TiN(111) with a full monolayer of O at the next-layer N lattice sites and 1/3 ML H bonded to O, tricarbonyl(trimethylenemethane)ruthenium adsorbed on a full inhibitor layer of trimethoxy(propyl)silane (bound by Si(nPr)(OMe)3 + H* → SiC5H13O2* + CH4O; 1.8 per nm²), less one molecule per cell,, cell footprint 1.62 nm² | rev-vdW-DF2//r²SCAN+rVV10 (remark: not checked against measurements) | molecular adsorption energy (negative if bound): -0.68 eV
a-SiO₂ with a surface OH coverage of 4.1 per nm², tetrakis(dimethylamido)hafnium adsorbed on a full inhibitor layer of butylphosphonic acid (bound by BuPO3H2 + OH* → PC4H10O3* + H2O; 3.4 per nm²), cell footprint 1.45 nm² | optB88-vdW//r²SCAN+rVV10 (remark: not checked against measurements; one patch of a glass that a learned potential made; the slab has a lower form) | molecular adsorption energy (negative if bound): -1.11 eV
amorphous HfO2 with 6.7 OH per nm², MoCl5 adsorbed on a full inhibitor layer of (dimethylamino)trimethylsilane (bound by SiMe3(NMe2) + H* → SiC3H9* + C2H7N; 2.5 per nm²), less one molecule per cell,, 1.19 nm² cell | HSE06-D3(BJ)//r²SCAN+rVV10 (remark: not checked against measurements; includes a rearrangement of the surface; one patch of a glass that a learned potential made) | molecular adsorption energy (negative if bound): -2.61 eV
clean (111) surface of copper, tricarbonyl(trimethylenemethane)ruthenium adsorbed on a full inhibitor layer of pyridine (bound by pyridine → C5H4N* + ½ H2; 4.7 per nm²), cell footprint 1.48 nm² | optB88-vdW//r²SCAN+rVV10 (remark: not checked against measurements) | molecular adsorption energy (negative if bound): -0.61 eV